When sulfur substituting for copper at the (211) twin boundary in θ-CuAl2 (substitutional at a Cu site 1.4 Å from the GB plane, one solute per 0.74 nm²) is calculated with r²SCAN (remark: not checked against measurements; the solute relaxes over 1 Å off that site), the E_seg relative to a substitutional site in bulk CuAl2 (negative if bound) is -0.40 eV.